Computed values

a-InGaZnO$_{4}$ at a low density of 5.24 g/cm³, In atom (bonded to 6 O; 3.83 Å from the defect) (the lower in coupling of 2 such) at an O vacancy holding one H (charge +1; as H on metal; the missing O was bonded to 2 In and 1 Zn; nearest metals In at 2.0 Å, In at 2.1 Å, Zn at 2.2 Å, Zn at 3.1 Å and Ga at 3.2 Å)
functional: HSE06 on r²SCAN geometries
remark: such values missed their lab check, which had only other elements; a learned potential made the glass; the sign means little, as η is near 1
C_Q (e²qQ/h) of ¹¹⁵In: -85 MHz